First-principles data

DFT (r2SCAN) predicts that TlSbF<sub>4</sub> [C2] (+2% biaxial strain parallel to (001), zero out-of-plane strain) has a computed E<sub>gap</sub> of 4.46 eV.
hybrid DFT (HSE06) predicts that Sc<sub>3</sub>In<sub>2</sub>Al<sub>2</sub>N<sub>7</sub> [R-3m] ((0001) in-plane biaxial strain of -1%) has a strain perpendicular to the (0001) plane of 0.399 %.
r2SCAN+rVV10 predicts that Cs3RbAg2Bi2 [Pm] has an electron band mass of 0.21 mₑ.
DFT (r2SCAN) gives CsRbHfBr<sub>4</sub>I<sub>2</sub> [Cm] a theoretical density of 4.579 g/cm3, an avg. NN distance r<sub>NN</sub> of 2.937 angstrom, an a of 13.78 angstrom, a b of 7.874 angstrom, a c of 7.900 angstrom and a β angle of the conventional unit cell of 124.8 degrees.
DFT (r2SCAN) gives Nb<sub>6</sub>MoSn [Pm-3] a volume per atom of 18.1 A^3/atom.
HSEsol gives MgZn2S2Se [P3m1] a computed minimum direct band gap of 2.700 eV.
hybrid DFT (HSE06) gives Cu7Si [Fm-3m] (remark: without LO-TO splitting) a top zone-centre optical mode of 268 cm⁻¹.
DFT (r2SCAN) predicts that Be<sub>2</sub>Hg<sub>4</sub>TeSe<sub>5</sub> [Cm] ((001) in-plane biaxial strain of -3%) has a total energy per atom referenced to zero strain of 15.71 meV atom⁻¹ and an average of the two in-plane principal stresses (tension taken as positive) of -3.331 GPa.